{"compound": "gaseous SiH(NHMe)", "system": "name: hydrido(methylamido)silicon", "method": "binary-encounter-Bethe (BEB) theory on Hartree-Fock orbitals with an ωB97M-V threshold", "remark": "this method missed its lab check", "peak total electron-impact ionisation cross-section [Å²]": 9.10}